Calculations on adsorbed HCOOH → adsorbed COOH + adsorbed H on Rh(111) bearing 2.5 Me-amd ligands per nm² (1.57 nm² cell, Me-amd: N,N'-dimethylacetamidinate) with harmonic transition-state theory on r2SCAN+rVV10//rev-vdW-DF2 (remark: the same calculation in rev-vdW-DF2 missed its lab check on clean surfaces' barriers; the barrier may be too high, as the path starts above the reactants' lowest state; the slab's lower magnetic state isn't used) yield a log10 of the forward rate constant in s⁻¹ (200 °C) of 9.3, a log10 of the forward rate constant in s⁻¹ (300 °C) of 9.6, a log10 of the forward rate constant in s⁻¹ (400 °C) of 9.8 and a log10 of the backward rate constant in s⁻¹ (300 °C, per site at unit coverages) of 2.0.
With harmonic transition-state theory on r2SCAN+rVV10//rev-vdW-DF2, we obtain for the elementary step NH3(ad) → NH2(ad) + H(ad) on acac-modified Mo(110) (ligand density 1.7 nm⁻²) (1.75 nm² cell, acac: acetylacetonate) (remark: the same calculation in rev-vdW-DF2 missed its lab check on clean surfaces' barriers; the search may have missed a lower arrangement of the layer) a log10 of the forward rate constant in s⁻¹ (200 °C) of 6.1, a log10 of the forward rate constant in s⁻¹ (300 °C) of 7.2, a log10 of the forward rate constant in s⁻¹ (400 °C) of 8.0 and a log10 of the backward rate constant in s⁻¹ (300 °C, per site at unit coverages) of -2.8.
Calculations on the reaction Ir(EtCp)(CO)2* → Ir(EtCp)(CO)* + CO* on Ir(111) precovered with 5.6 NH per nm² (simulation cell of 1.61 nm² in the surface plane) with harmonic transition-state theory on rev-vdW-DF2 (remark: this method missed its lab check on clean surfaces' barriers; the layer rearranges into a higher form than its reference, and a lower one may exist; an adsorbate's ring lies on the surface, and has nearly left its metal; the layer has a lower arrangement that the search missed; the barrier may be too high, as the path starts above the reactants' lowest state; the search may have missed a lower arrangement of the layer; may be too fast, as any rise to the separated fragments isn't counted) yield a log10 of the forward rate constant in s⁻¹ (200 °C) of 2.4, a log10 of the forward rate constant in s⁻¹ (300 °C) of 4.4 and a log10 of the forward rate constant in s⁻¹ (400 °C) of 5.7.
With harmonic transition-state theory on r2SCAN+rVV10//rev-vdW-DF2, we obtain for the reaction Ru(C6H6)(chd)* + O* → Ru(C6H6)* + cyclo[CH(O)CH2CH2CHCHCH]* on Ru(10-15) precovered with 5.9 O per nm² (1.69 nm² cell, chd: 1,3-cyclohexadiene) (remark: the same calculation in rev-vdW-DF2 missed its lab check on clean surfaces' barriers; the layer rearranges into a higher form than its reference, and a lower one may exist; an adsorbate's ring lies on the surface, and has nearly left its metal; the barrier may be far too high, as the path may not begin at the reactant's lowest pose; the search may have missed a lower arrangement of the layer; the barrier may be too low, as DFT didn't follow the whole path; a lower path may have been missed; DFT didn't follow the whole path; may be too fast, as any rise to the separated fragments isn't counted) a log10 of the forward rate constant in s⁻¹ (200 °C, per site at unit coverages) of -8.3, a log10 of the forward rate constant in s⁻¹ (300 °C, per site at unit coverages) of -4.7 and a log10 of the forward rate constant in s⁻¹ (400 °C, per site at unit coverages) of -2.1.